{"formula": "slab model of the monoclinic HfO₂ (-111) surface (P21/c, free-standing, 6 cation layers)", "case": "clean surfaces, 2 Sc substituting for Hf and 1 O vacancy per 44 Å² cell, dopants in the central layers", "xc": "PBEsol on r2SCAN+rVV10 geometries", "remark": "not checked against measurements", "solution energy (taking up bixbyite Sc2O3 and giving off monoclinic HfO2) [eV per Sc]": 0.728, "doping-induced change in vacuum-level offset (absolute value) [eV]": 0.12}